Calculated properties

Crystal & Space group & Theory & Result \\
\hline
HfZrN2 & R3m & PET-OMat-S (machine-learned potential) & volume per atom 15.1 Å³/atom \\
rhombohedral TaGeC₂ & R3m & PET-OMat-S (machine-learned potential) & bulk elastic modulus 168 GPa \\